First-principles data

Task: estimate the r2SCAN+rVV10 result for a loss peak (mostly the O-H stretch of OH bonded to Hf and Si) in the infrared difference spectrum (after less before, reacting groups only, field normal to the surface, 20 cm-1 line width) of the step Hf-O-H* + GaMe3 → Hf-O-GaMe2* + CH4 (earlier: HfCl4 binds at O-H and loses Cl as HCl, then H2O replaces the grafted group's Cl with OH, releasing HCl (three times)) on α-cristobalite SiO2(101) surface with 4.9 single silanol groups per nm² (1.6 nm² cell) (remark: such values missed their lab check in r2SCAN+rVV10; the product may have lower forms).
Answer: ω_harm 3693 1/cm

Task: estimate the r2SCAN+rVV10 result for the band of the antisymmetric N-H stretch of NH2 bonded to Hf (2 modes per cell) at the reacting site before the step N-H* + N-Hf(NH2)3* → (N)2Hf(NH2)2* + NH3 (earlier: HfCl4 binds at N-H and loses Cl as HCl, then NH3 replaces the grafted group's Cl with NH2, releasing HCl (three times)) on AlN(10-10) surface with each top-layer Al capped by one NH2 and each top-layer N by one H (0.9 nm² cell).
Answer: ω_harm (intensity-weighted mean) 3569 1/cm, anharmonic vibrational frequency in the Morse approximation 3411 1/cm and harmonic band position after H → D exchange 2626 1/cm

Q: What does rev-vdW-DF2 give for the band of the bend of OH bonded to Si (mixed with the antisymmetric Si-N stretch of NH bonded to two Si; Si-O stretch of OH bonded to Si; 9 modes per cell) on β-phase Si3N4 (0001) surface with areal densities of 6.0 OH/nm² and 6.0 NH/nm² (1.5 nm² cell) (remark: such values missed their lab check in r2SCAN+rVV10)?
A: The ω_harm (intensity-weighted mean) is 992 1/cm.

Task: estimate the PBEsol at r2SCAN's lattice result for a complex of a H interstitial and a Si-for-Y substitution in cubic yttrium oxide (charge +2, C1 symmetry, local vibrational mode: the 3rd highest of 7, a bend or wag of H across its bond to O).
Answer: harmonic vibrational wavenumber 930 1/cm

Task: estimate the PBEsol result for the band of the rock of CH3 bonded to Ga (the 2nd highest in wavenumber of 3 such; 2 modes per cell) at the reacting site after the step Ga(CH3)3(g) → Ga(CH3)2* + CH3* (at two bonded surface atoms (bare Si and bare Si)) on otherwise H-terminated Si(110) (1.3 nm² cell) (remark: the product may have lower forms).
Answer: ω_harm (intensity-weighted mean) 675 1/cm

Q: What does r2SCAN give for a complex of a N interstitial and a P-for-N substitution in hexagonal gallium nitride (charge +1, C1 symmetry, local vibrational mode: the 5th highest of 6 found about its light atoms, in a phonon gap) (remark: its lab check passed, but had no case like this)?
A: The harmonic vibrational wavenumber is 492 1/cm, the harmonic vibrational frequency with the defect's ¹⁴N replaced by ¹⁵N is 491 1/cm and the ν̃_harm (¹⁴N → ¹⁵N at an N 1.74 Å from the defect P) is 483 1/cm.

Task: estimate the r2SCAN+rVV10 result for the band of the bend of OH bonded to Hf (mixed with the bend of OH bonded to two Hf; Hf-O stretch of OH bonded to two Hf; the lower in wavenumber of 2 such; one mode per cell) on amorphous HfO2 surface model (OH coverage = 6.7 nm⁻²) (1.2 nm² cell) (remark: such values missed their lab check in r2SCAN+rVV10; one small patch, and a learned potential made the glass).
Answer: ω_harm 538 1/cm

Q: What does PBEsol give for the band of the antisymmetric Sn-C stretch of CH3 bonded to Sn (2 modes per cell) at the reacting site before the step O-SnMe3* + H2O → O-SnMe2(OH)* + CH4 (earlier: SnMe4 binds at O-H and loses Me as CH4) on amorphous InGaZnO4 surface model (OH coverage = 6.9 nm⁻²) (1.2 nm² cell) (remark: such values missed their lab check in r2SCAN+rVV10; one small patch, and a learned potential made the glass)?
A: The ω_harm (intensity-weighted mean) is 530 1/cm.

Q: What does rev-vdW-DF2 give for the band of the rock of CH3 bonded to two Ru (the lower in wavenumber of 2 such; one mode per cell) at the reacting site after the step AlMe3 → AlMe2* + Me* on Ru(0001) with no preadsorbed species (1.0 nm² cell) (remark: such values missed their lab check in r2SCAN+rVV10; the product may have lower forms)?
A: The ω_harm is 625 1/cm.

Task: estimate the r2SCAN+rVV10 result for the band of the rock of CH3 bonded to Si (mixed with the bend of OH bonded to two Al; the highest in wavenumber of 3 such; 3 modes per cell) at the reacting site before the step O-SiMe3* + ZnEt2 → O-ZnEt* + SiMe3Et (earlier: SiMe3(NMe2) binds at O-H and loses NMe2 as HNMe2) on hydroxylated α-Al2O3(0001) (15.3 bridging OH/nm²) (1.4 nm² cell) (remark: such values missed their lab check in r2SCAN+rVV10).
Answer: ω_harm (intensity-weighted mean) 832 1/cm

Q: What does r2SCAN+rVV10 give for the band of the symmetric As-H stretch of AsH2 bonded to Ge (one mode per cell) at the reacting site after the step AsH3(g) → AsH2* + H* (at the two atoms of one dimer (bare Ge and bare Ge)) on bare germanium (001) surface with a 2×1 reconstruction (2.6 nm² cell) (remark: the product may have lower forms)?
A: The ω_harm is 2129 1/cm, the anharmonic vibrational frequency in the Morse approximation is 2049 1/cm and the harmonic band position after H → D exchange is 1515 1/cm.

Task: estimate the r2SCAN+rVV10 result for the band of the symmetric Rh-O stretch of O bonded to three Rh (one mode per cell) at the reacting site after the step OMe* → O* + CH3* (earlier: OMe is adsorbed alone) on Rh(111) with no preadsorbed species (1.0 nm² cell) (remark: such values missed their lab check in r2SCAN+rVV10; the product may have lower forms).
Answer: ω_harm 535 1/cm and harmonic band position after H → D exchange 535 1/cm

Task: estimate the HSE06 at r2SCAN's lattice result for a complex of a P antisite on the In site and a Mg-for-In substitution in cubic indium phosphide (space group F-43m) (charge +1, Cs symmetry, local vibrational mode: the highest of 12 found about its light atoms) (remark: further local modes may be missing).
Answer: harmonic vibrational frequency (64-site supercell, single k-point) 416 1/cm

Q: What does PBEsol at r2SCAN's lattice give for a complex of a Si-for-Ga substitution and an As antisite on the Ga site in zinc blende gallium arsenide (charge +1, Cs symmetry, local vibrational mode: the 2nd highest of 3) (remark: the cell may be too small)?
A: The harmonic vibrational frequency (64-site supercell, single k-point) is 373 1/cm.